First-principles data

Ga2O3 (amorphous), O atom (bonded to 3 Ga at 1.80 to 1.96 Å), undefected host, quenched structure no. 5 by LAK on r2SCAN geometries (remark: such values missed their lab check; a learned potential made the glass) => quadrupole coupling C_Q of ¹⁷O 5.12 MHz